CdMg₂SO₂ (Cm) / r2SCAN (remark: doubtful) / total (electronic + ionic) dielectric constant: 9
Mg2SiO4 (P-3m1), +2.4% uniaxial strain along [1-100], other dimensions held / r2SCAN / total (electronic + ionic) dielectric constant: 8 [measured: unstrained Mg2SiO4 (forsterite, Pnma): static permittivity = 6.2 (at 1 MHz)]